DFT results

Within SevenNet-0 (machine-learned potential), Cu2ZnHfS4 (space group I-42m) is found to have a B0 of 69 GPa. the beryllium zinc telluride BeZnTe₂ (space group R3m) (-1.2% biaxial strain in the (0001) plane) was studied in mBEEF, where its mean atomic volume equals 25.1 Å^3/atom. Within r2SCAN+D3(BJ), Zn3Ga3Si2TaO14 (space group P321) is found to have a lowest optical-branch frequency at the BZ center (negative for an imaginary mode) of -102.5 cm^-1, an average high-frequency dielectric constant of 3.711, a n∞ (orientational average) of 1.927 and an extraordinary minus ordinary refractive index of 0.058. Within BEEF-vdW, RbCd4P2As (space group R-3m) (+1% biaxial strain in the (0001) plane) is found to have a lowest optical-branch frequency at the BZ center (negative for an imaginary mode) of 33.83 cm^-1. V2CO (space group I41/amd) was studied in HSE06 hybrid DFT, where its mean atomic volume equals 9.0 Å^3/atom. Within CAM-B3LYP, the rubidium calcium tantalum oxide RbCa₂TaO₅ (space group Immm) is found to have a mean atomic volume of 14.7 Å^3/atom. Within evGW0@r2SCAN, Y2VAsO8 (space group I-4m2) is found to have a calculated Eg of 6.52 eV. Within GW (G0W0 from r2SCAN), the magnesium cadmium oxide MgCdO₂ (space group R3m) (at 8 GPa) is found to have a calculated Eg of 2.34 eV.